DFT results

| formula | symmetry | system | theory | remark | CBM effective mass [mₑ] |
|---|---|---|---|---|---|
| tin monoxide | #31 | - | DFT-PBE | - | 0.33 |
| Ti2ZrSr3O9 | #164 | [0001] axis strained uniaxially by -3% | DFT (LDA) | - | 0.53 |
| AlGa2N3 | #186 | - | PBE+D3(BJ) | - | 0.22 |
| SnHfZn2O6 | #146 | ε_biax = +1.6% in the (10-10) plane | DFT-r2SCAN | - | 0.31 |
| SnZnO2 | #99 | - | PBE+D3(BJ) | doubtful | 0.32 |
| ReSr3H7 | #194 | [0001] axis strained uniaxially by -3% | DFT-PBEsol | - | 0.92 |
| ordered Cd0.25Zn0.75O | #8 | ε_biax = +1% in the (100) plane | PBE+D3 | - | 0.09 |
| Li2TaAsO6 | R3 | - | DFT-PBE | - | 0.72 |
| calcium sulfate | #216 | ε = +2% along [111], all other strain components zero | DFT-PBE | - | 0.70 |
| Zn4SSeTe2 | #156 | - | DFT-PBE | - | 0.10 |
| SnGe3Se2S2 | #6 | ε_biax = +3% in the (001) plane | GLLB-SC | - | 0.32 |
| ordered Hf0.5Zr0.5O2 | #7 | - | mBJ | - | 2.04 |
| MgBa2Te3 | #174 | - | DFT-PBEsol | - | 0.41 |
| K2NiF4-type ZrSr2O4 | - | [001] axis strained uniaxially by -0.8% | GLLB-SC | doubtful | 0.62 |
| Bi2PbSe4 | - | nanosheet, +1% in-plane uniaxial strain perpendicular to the shortest lattice vector | SCAN | - | 0.12 |
| CdZnS2 | P3m1 | -0.5% biaxial strain in the (0001) plane | DFT (LDA) | - | 0.14 |
| VLiCs2S4 | #70 | [010] axis strained uniaxially by +1.2% | GLLB-SC | - | 1.85 |
| HgPb5S6 | #187 | - | WC | doubtful: the gap is so narrow that the bands may be inverted | 0.31 |
| PbSrHfZrO6 | F-43m | - | DFT (LDA) | - | 0.36 |
| SnGe2N4 | Imma | +2% biaxial strain in the (001) plane | DFT-PBE | - | 0.14 |
| ZnSnS2 | #187 | at p = 0.5 GPa | GLLB-SC | - | 0.73 |
| PbFCl-type CaFCl | - | ε_biax = +3.6% in the (100) plane | AM05 | - | 0.86 |
| InCdAlO4 | #160 | - | DFT-r2SCAN | - | 0.26 |
| SnGeS2 | Pmn21 | - | DFT (LDA) | doubtful: the k-points may have missed a band edge, or a crossing of bands | 0.24 |
| Zn2Mg2S3Se | #156 | - | revPBE+SOC | - | 0.21 |
| ordered W0.75Mo0.25Se2 | #44 | [001] axis strained uniaxially by -1.5% | GFN1-xTB (tight binding) | doubtful | 1.01 |
| boron nitride | #42 | [100] axis strained uniaxially by -2.4% | rev-vdW-DF2 | - | 0.46 |
| Ba3SrNb2O9 | P63/mmc | at 4 GPa | WC | - | 1.39 |
| Ga3In2AlN6 | #8 | ε = +1.5% along [100], all other strain components zero | GLLB-SC | - | 0.15 |
| barium dititanate | #5 | ε_biax = -2.4% in the (100) plane | DFT-PBEsol | - | 0.92 |
| Zn3Cd2SeTe4 | #160 | - | DFT (LDA) | - | 0.06 |
| AlGa2YN4 | #6 | - | DFT-PBE | - | 0.19 |